DFT results

| formula | space group | functional | result |
|---|---|---|---|
| Fe₃Rh₂Pd | P4/mmm | DFT-r2SCAN | interband ε2 at 0.5 eV 43; interband ε2 at 0.75 eV 31; interband ε2 at 1 eV 24; interband ε2 at 1.25 eV 23; interband ε2 at 1.5 eV 24; interband ε2 at 2 eV 24 |
| RbCaTiF₆ | Imma | r²SCAN+U | E_form -3.7 eV/atom |
| Zr₄W₃ | P6/mmm | DFT-r2SCAN | plasma energy ħω_p 4.03 eV; r.m.s. Fermi speed 3.80 ×10⁵ m/s; λ × ρ0 13.0 ×10⁻¹⁶ Ω m²; plasma frequency along the direction where it is lowest 3.55 eV; maximum plasma energy ħω_p 4.25 eV; ρλ product along the best axis 12.3 ×10⁻¹⁶ Ω m² |
| Sc₃TaRh₁₂ | P4/mmm | DFT-r2SCAN | 3d-projected electron count per Sc site in the occupied bands 1.8; centroid of the occupied Sc 3d PDOS (EF = 0) -2.51 eV; 5d-projected electron count per Ta site in the occupied bands 3.7; centroid of the occupied Ta 5d PDOS (EF = 0) -3.33 eV; 4d-projected electron count per Rh site in the occupied bands 8.3; centroid of the occupied Rh 4d PDOS (EF = 0) -2.63 eV |
| ScHf₂Ru₄Al | R3̄m | DFT-r2SCAN | calculated Eg (with SOC) 0.00 eV |
| AlHS | Pnnm | r²SCAN+rVV10 | E_form -0.7 eV/atom |
| CsAl(SeO4)2 | C2/m | DFT-r2SCAN | electron DOS effective mass 0.63 m_e; CB effective density of states at room temperature 1.3e+19 per cm³; energy offset of the second conduction band from the first 0.89 eV; hole effective mass 3.6 m_e; m*_DOS,h 6.9 m_e; VB effective density of states at room temperature 4.5e+20 per cm³ |
| TiNiIrZn | F4̄3m | DFT-r2SCAN | 3d-projected electron count per Zn site in the occupied bands 9.9; centroid of the occupied Zn 3d PDOS (EF = 0) -7.43 eV |